Calculated properties

HSE06 predicts that orthorhombic GaLaY2 (#25) (remark: doubtful: it includes the strain energy of another functional's geometry) has an E_f of -0.21 eV per atom. PBEsol gives Ti3Mo2Co (P4/mmm) an average DOS within approximately ±0.2 eV of the Fermi level of 1.082 states/eV per atom, a spin polarization P close to the Fermi level of -1.07 %, a shear modulus (VRH average) of 38.77 GPa, an E_Hill of 108.7 GPa, a C11 of 242.5 GPa and a C12 of 185.9 GPa. rigid-ion Morse (force field) gives orthorhombic O7Si2SrZr (#63) a lowest optical phonon frequency at Γ (imaginary shown as negative) of 67.95 1/cm. SevenNet-l3i5 (machine-learned potential) gives cubic AlGaNiPd (#216) an E_f of -0.59 eV per atom. PBEsol predicts that orthorhombic TaW5 (#65) (pressurized to 3 GPa) has a lowest optical phonon frequency at Γ (imaginary shown as negative) of 150.8 1/cm. PBEsol predicts that tetragonal Li2PbRaSe4 (#121) (remark: without LO-TO splitting) has a maximum zone-center phonon frequency (no LO-TO splitting) of 294 1/cm. r²SCAN gives CdZnSeTe (Pmm2) (+3% biaxial strain in the (001) plane) a V/N of 29.2 Å3/atom. r2SCAN+rVV10 predicts that orthorhombic B2FeNi2Pt (#42) has an average DOS within approximately ±0.4 eV of the Fermi level of 0.635 states/eV per atom, a spin polarization P close to the Fermi level of -29.12 % and a maximum atom-resolved spin moment of 2.670 μ_B.